When the N_O defect in a-In-Ga-Zn-O with a cation ratio of In:Ga:Zn = 1:2:1 (O site with d(O–Zn) = 1.99 Å, d(O–In) = 2.16, 2.23 Å and d(O–Ga) = 2.18 Å in the defect-free cell, ε_F at CBM, μ = ½E(N2) and ½E(O2)) is calculated with DD-PBE0 (remark: a learned potential made the glass; not checked against measurements, and a related check on crystals missed; a single hole may be bound too weakly; one site in one model), the formation energy in charge state 0 is 4.54 eV. When a neutral Cl atom interacting with a neutral Tc atom in vacuum (lowest electronic state found, unrestricted calculation) is calculated with scalar-relativistic CCSD(T) (remark: unlike r2SCAN's), the number of excess majority-spin electrons at a distance of 1.3 Å is 0.00, the number of excess majority-spin electrons at a distance of 1.4 Å is 0.00 and the number of excess majority-spin electrons at a distance of 1.5 Å is 2. When the reaction BH3(g) → BH2* + H* (dissociative adsorption) at two neighbouring rebonded atoms at a step's foot (bare Ge and bare Ge) on H-covered Si(001)-(2×1) with rebonded SB step edges, apart from the reacting sites (cell cross-section 4.73 nm² parallel to the surface) is calculated with r2SCAN+rVV10 (remark: the saddle covers only a later part of the step), the transition-state interatomic distance of the B–Ge bond made in the reaction is 2.10 Å, the transition-state interatomic distance of the H–Ge bond made in the reaction is 1.64 Å, the d(B–H) at the TS (bond cleaved) is 1.72 Å and the lower bound on the imaginary vibrational wavenumber of the transition state is 324 1/cm. When an H atom (neighbours Zn at 1.67 Å (which has 5 O), Ga at 1.80 Å (4 O), Zn at 2.19 Å (4 O); nearest O at 2.35 and 2.50 Å) at interstitial H (charge -1; as H on metal; nearest metals Zn at 1.7 Å, Ga at 1.8 Å, Zn at 2.2 Å, Ga at 2.9 Å and Ga at 3.1 Å) in low-density non-crystalline InGaZnO4 (mass density 5.53 g/cm³) is calculated with r2SCAN (remark: such values missed their lab check, which had only other elements; a learned potential made the glass; usually not the lowest form at this charge), the ²H quadrupole coupling constant C_Q is 0.073 MHz and the quadrupole asymmetry parameter η is 0.19. We ran rev-vdW-DF2 on NH3 on Ir(111) with 1.9 preadsorbed MeCp ligands per nm² (1.61 nm² of surface per periodic cell) (remark: this method missed its lab check on clean surfaces; the clean surface's cell may differ in width) and found that its adsorption energy relative to that on the clean surface (positive = destabilized) is 0.49 eV. We ran transition-state theory on rev-vdW-DF2//r2SCAN+rVV10 on Mo(C6H6)2 adsorbed on a full inhibitor layer of (dimethylamino)trimethylsilane (bound by SiMe3(NMe2) + H* → SiC3H9* + C2H7N; 2.7 per nm²) on amorphous Al2O3 with 7.2 OH per nm² (1.11 nm² cell) (remark: not checked against measurements; a structure isn't fully relaxed; one patch of a glass that a learned potential made; the slab has a lower form; with estimated vibrations) and found that its Arrhenius activation energy E_a,des for desorption of the intact molecule, T = 250 °C is 0.43 eV, its log10 of the molecular desorption rate constant in s⁻¹ at 150 °C is 11.3, its log10 of the molecular desorption rate constant in s⁻¹ at 250 °C is 12.3 and its log10 of the molecular desorption rate constant in s⁻¹ at 350 °C is 12.9. When P_S defect in a free-standing 2H-WS2 monolayer is calculated with HSE06 (remark: not checked against measurements), the formation energy when neutral (from black P and α-S) is 2.20 eV. We ran HSE06 on H interstitial near the amorphous Al2O3/amorphous In3GaZn2O8 interface (5.8 Å deep in the amorphous Al2O3 measured from interface #1, number of bonds: 1 to O for charge +1 e, 2 to Al for charge -1 e) (remark: one site in one model) and found that its spin-only total magnetic moment of the supercell, charge state 0 is 1 Bohr magnetons, its IAO charge of the H atom, charge state 0 is 0.06 e and its Hirshfeld spin on the main spin-bearing atom, H, q = 0 is 0.60 Bohr magnetons. When interstitial H in amorphous In-Ga-Zn oxide (In:Ga:Zn = 1:1:4) (mean over sites, Fermi level at the conduction band minimum, against ½H2) is calculated with HISS (remark: a learned potential made the glass; not checked against measurements), the formation energy in charge state +1 is -0.30 eV and the ΔE_f for q = -1, considering only hydridic H for q = -1 is 0.59 eV. We ran ωB97M-V//ωB97X-D3(BJ) on H⁻ production by DEA to gas-phase FeH(CO)4 with Fe(CO)4 as the neutral fragment (remark: not checked against measurements; the double hybrid and the other functionals disagree; a ground state's spin is unsure) and found that its 0 K thermochemical limit for the reaction is 1.82 eV. When BN [F-43m] (under uniaxial tension along [100], all other stress components relaxed) is calculated with PBEsol (remark: past the first instability in r2SCAN), the true tensile stress at 42.5% strain is 187.8 GPa, the true tensile stress at 45% strain is 188.1 GPa, the true tensile stress at 47.5% strain is 187.0 GPa and the true tensile stress at 50% strain is 183.9 GPa. When an In atom (bonded to 5 O; 2.75 Å from the defect) at interstitial H (charge -1; as H on metal; nearest metals Ga at 1.5 Å, Ga at 2.1 Å, In at 2.8 Å, Ga at 2.8 Å and In at 2.9 Å) in amorphous In-Ga oxide (In:Ga = 1:2) is calculated with r2SCAN (remark: such values missed their lab check, which had only other elements; a learned potential made the glass; usually not the lowest form at this charge), the ¹¹⁵In quadrupolar coupling constant C_Q is -135 MHz and the quadrupole asymmetry parameter η is 0.70. When the In_Sn defect in rutile SnO2 [P4_2/mnm] (charge -1, defect conc. 1E20 cm-3, w/o free-carrier scattering) is calculated with HSE06 (partly with r2SCAN force constants) + T-matrix and Boltzmann transport (remark: the same calculation in r2SCAN missed its lab check on dopants that give free carriers; the defect's scattering is probably a little low), the lattice thermal conductivity perpendicular to the c axis at 300 K is 38.6 W/(m K) and the lattice thermal conductivity along the c axis at 300 K is 57.4 W/(m K). We ran ωB97X-D3(BJ) on gaseous Cu(OH)⁺ (doublet, cation of: hydroxocopper) and found that its net Hirshfeld charge on the Cu atom is 0.87 e, its charge on the hydroxy group from Hirshfeld population analysis is 0.13 e, its Hirshfeld spin density on Cu is 0.22 and its integrated spin density on the OH ligand (Hirshfeld partitioning) is 0.78. When the asymmetric 61.9° grain boundary (1 -5 5)/(-7 -1 1) (Σ17) in bcc Nb is calculated with RPBE (remark: not checked against measurements; may depend on the cell's size), the GB energy is 1.02 J/m². When the reaction Cd* + 2 F* + CH3COOH(g) → Cd vacancy + CdF(CH3COO)(g) + HF(g) at a top Cd atom (originally bonded to 7 F) on CdF2(111) (1.50 nm² cell) is calculated with ωB97M-V//r2SCAN+rVV10 (remark: r2SCAN+rVV10 missed its lab check on which materials etch), the energy change of the overall reaction per etched atom is 4.37 eV.